Simulation summary

| Formula | Case | Method | Remark | Result |
|---|---|---|---|---|
| Ru(0001) (clean surface) | C atom (bonded to H, 2 C and Hf; one of 5 alike) of intact adsorbed HfCp2Me2, at a coverage of 0.99/nm² | r²SCAN ΔSCF on r²SCAN+rVV10 geometries | its lab check passed, but had no case like this; at best metastable, as a reacted form is lower; a charge-transfer final state, so the main line may lie higher | E$_{B}$(C 1s) (E$_{F}$ = 0, calibrated to one experimental line) 285.24 eV |
| o-phase HfO$_{2}$(100) on an amorphous Al$_{2}$O$_{3}$ layer | Al atom (bonded to 6 O at 1.88 to 2.15 Å; 4.5 Å into the amorphous Al2O3 from the interface) in a stack | HSE06 | one small model of the interface | q$_{IAO}$(Al) in the ground state 1.29 e |
| W(110) (clean surface) | surface W atom (bonded to 10 W, and to O of the adsorbate; 0.1 Å above the adsorbate-free surface's top heavy atom; one of 4 alike) beside reacted MeSO3H (split into CH3O2S (on W) and OH (on W)), at a coverage of 0.88/nm² | r²SCAN ΔSCF on r²SCAN+rVV10 geometries | its lab check passed, but had no case like this; other products may be lower | E$_{B}$(W 4f7/2) (E$_{F}$ = 0, calibrated to one experimental line) 31.38 eV; W 4f7/2 binding energy shift relative to the substrate peak -0.01 eV; initial-state term of ΔE$_{B}$(W 4f7/2) relative to the substrate line 0.15 eV; final-state term of ΔE$_{B}$(W 4f7/2) relative to the substrate peak -0.16 eV |
| bond scission of adsorbed RuCl(CO)$_{2}$ that gives RuCl(CO)* and CO* on the Al-terminated (100) surface of RuAl | - | harmonic transition-state theory on rev-vdW-DF2 | this method missed its lab check on barriers | lg(k$_{fwd}$/s⁻¹) at 200 °C -5.4; lg(k$_{fwd}$/s⁻¹) at 300 °C -2.4; lg(k$_{fwd}$/s⁻¹) at 400 °C -0.3; log10 of the site-normalized backward rate constant in s⁻¹ at unit coverages, 300 °C 7.6 |
| Al on Ga's site with added F near the interface of amorphous SiO2 on amorphous InGaZnO4 (model 2) | 2.3 Å into the amorphous InGaZnO4 from interface 1 | HISS | one site in one model; includes a wider rearrangement of the stack; its depth differs with its charge; the same calculation in HSE06 missed its lab check | thermodynamic charge-state transition energy (+2/+1) measured from the valence band top of amorphous InGaZnO$_{4}$ 1.50 eV |
| Mo(110) (clean surface) | C atom (bonded to 3 H and O) of intact adsorbed MeOH, at a coverage of 0.89/nm² | RPBE ΔSCF on r²SCAN+rVV10 geometries | at best metastable, as a reacted form is lower | E$_{B}$(C 1s) (E$_{F}$ = 0, calibrated to one experimental line) 286.55 eV |
| initially bare wurtzite ZnO(10-10), after replacing 1.5 O per nm² by 2 F each | removal of one surface atom as ZnF2(g), 1.34 nm² cell | HSE06//r²SCAN+rVV10 | not checked against measurements; an upper bound | energy required for removal at the least strongly held site found, any ligands being taken from the surface 2.99 eV |
| a-Sn-Zn-O with an Sn:Zn atomic ratio of 2:1 | - | HSE06 | a learned potential made the glass; not checked against measurements | mean conduction-band effective mass 0.243 m0 |
| gas-phase EI fragmentation pathway CHFCl + e⁻ → CHF + Cl⁺ + 2e⁻ | - | PBE0-D3(BJ)//ωB97X-D3(BJ) | not checked against measurements | thermochemical onset at 0 K 16.77 eV |
| the reaction SiH2SiH2* → 2 SiH2* on Ru/Si-terminated CsCl-type RuSi(110) | - | rev-vdW-DF2 | this method missed its lab check; a bond is so stretched that an adsorbate may be little more than its pieces | activation barrier relative to the adsorbed reactant 0.72 eV |
| monocation [Cr(OH)(H$_{2}$O)$_{4}$]⁺ in water solution | square pyramidal, quintet | B3LYP-D4/C-PCM with no outer waters | - | bond length R(Cr–OH) 1.938 Å; shortest chromium–water bond length 2.090 Å; largest Cr–O$_{w}$ bond distance 2.430 Å |
| amorphous HfO$_{2}$ film with TiN(001) top and bottom electrodes and 5.2 × 10¹⁴ cm⁻² of extra oxygen | Ti atom (bonded to 1 O at 1.83 Å and 5 N at 2.09 to 2.26 Å; in the electrode's outer plane) in a stack | r²SCAN ΔSCF | atoms' shifts narrowly missed their lab check; one small model of the interface; the stack has a lower, rebuilt form | E$_{B}$(Ti 2p3/2) relative to E$_{F}$, calibrated to one measured peak 455.98 eV; Ti 2p core-level shift relative to the mean binding energy inside the electrode 0.92 eV |
| a-In–Ga–Zn–O with cation ratio In:Ga:Zn = 4:1:1 | In atom (bonded to 5 O; 2.76 Å from the defect) at interstitial H (charge +1; as a hydroxyl; nearest metals In at 2.3 Å, In at 2.6 Å, Zn at 2.6 Å, In at 2.6 Å and In at 2.8 Å) | LAK on r²SCAN geometries | such values missed their lab check, which had only other elements; a learned potential made the glass | nuclear quadrupole interaction constant C_Q(¹¹⁵In) -159 MHz |
| freestanding (100)-oriented monoclinic HfO$_{2}$ (P21/c) thin film with a thickness of 6 cation layers | with 1 × (3 O → 2 N) substitution on each surface per 27 Å² cell | one-shot HSE06 on r²SCAN+rVV10 orbitals and geometries | not checked against measurements; the k-mesh can miss a band edge | ionisation potential referenced to the higher of the two faces' vacuum levels 6.15 eV; ionization energy of the surface with the lower vacuum level 6.04 eV; electron affinity of the surface with the higher vacuum level 2.59 eV; electron affinity (EA) on the lower-vacuum-level side 2.48 eV; calculated band gap (counting any surface states) 3.56 eV |
| gas-phase dissociative electron attachment e⁻ + ZrCl4(NCMe) → ZrCl3(NCMe)⁻ + Cl | NCMe: acetonitrile | PBE0-D3(BJ)//ωB97X-D3(BJ) | not checked against measurements | thermochemical onset at 0 K 2.77 eV |
| the gas-phase dissociation SiCl3(NHMe)⁺ → SiCl3 + NHMe⁺ (rearranged) | - | ωB97M-V//ωB97X-D3(BJ) | not checked against measurements | energy change on dissociation at 0 K 1.27 eV |
| bixbyite indium(III) oxide | In vacancy neighboring a N atom occupying an O lattice site, charge +4, C1 symmetry, local vibrational mode: the 3rd highest of 6 found about its light atoms, mainly a stretch of O-N | r²SCAN | its lab check passed, but had no case like this; further local modes may be missing | Δω$_{harm}$ (¹⁴N → ¹⁵N at the defect N) -4.5 cm-1 |
| neutral Nb atom interacting with a neutral Pd atom in vacuum | lowest state found, impact parameter b = 0, vs. E$_{cm}$ | scalar-relativistic ωB97M-V | not checked against measurements | classical turning point at 1000 eV 0.684 Å; classical turning point at 3000 eV 0.4843 Å |
| a-SiO$_{2}$ slab with 4.1 surface OH per nm² | reaction OH* + Hthd → thd* + H2O (Hthd = 2,2,6,6-tetramethyl-3,5-heptanedione (enol)), surface cell area 1.45 nm², p = 10 Pa | transition-state theory on r²SCAN+rVV10 | this method missed its lab check on sticking probabilities; one patch of a glass that a learned potential made; the slab has a lower form | log10 of net reaction events per site per second at 150 °C, disregarding competing reactions -2.7; log10 of net reaction events per site per second at 250 °C, disregarding competing reactions -2.6; log10 of net reaction events per site per second at 350 °C, disregarding competing reactions -2.6; log10 of net reaction events per site per second at 450 °C, disregarding competing reactions -2.6 |
| 4H-silicon carbide | interstitial N, net magnetization 1 μB (q = 0), 0 μB (q = -1), metastable geometry for q = 0 | DD-r²SCAN | such values missed their lab check | vertical photoionization energy for electron emission from charge state -1 2.66 eV; vertical emission energy for radiative capture of a hole by the defect in charge state -1 0.84 eV; vertical optical ionization energy, hole to the valence band, initial charge state 0 3.47 eV |
| bare (100) surface of TiN | ordered monolayer of the phosphonic acid C11H25O3P (R-PO(OH)2 → RPO3H* + ½ H2, R = undecyl), 2-molecule cell, 4.48 molecules/nm² | rev-vdW-DF2 | this kind of calculation missed its lab check; such changes were mostly too negative | work function change upon coating 0.37 eV |
| O in place of one Ta atom 0.9 Å below the N-terminated ε-TaN(10-11) surface | O relaxes off the site | r²SCAN+rVV10 on rescaled rev-vdW-DF2 geometries | the same calculation in rev-vdW-DF2 missed its lab check on pure metals; a host atom moved far off its site; metastable, as the impurity lies over 1 eV lower away from the site; reference state: metastable, as the impurity lies over 1 eV lower away from the site | segregation energy relative to the equivalent site 3.3 Å below the surface (negative if this site is favored) -1.76 eV |
| gas-phase dissociative ionization e⁻ + Ir(acac)(CO) → Ir(acac)⁺ + CO + 2 e⁻ | acac: acetylacetonato | PBE0-D3(BJ)//ωB97X-D3(BJ) | not checked against measurements | thermochemical onset at 0 K 10.04 eV |
| amorphous Ga-Zn oxide (Ga:Zn = 5:1) | O atom (neighbours Ga at 1.80 Å (which has 4 O), Ga at 1.83 Å (3 O); 2.41 Å from the defect) at an O vacancy (charge +1; the missing O was bonded to 3 Ga; nearest metals Ga at 1.8 Å, Ga at 2.1 Å, Ga at 2.6 Å, Ga at 3.1 Å and Ga at 3.1 Å) | LAK on r²SCAN geometries | a learned potential made the glass; this form is never the stable one in HSE06 | spin-up minus spin-down s-electron count in the atomic PAW sphere 0.008 electrons; p-projected spin density integrated over the atomic PAW sphere 0.092 electrons |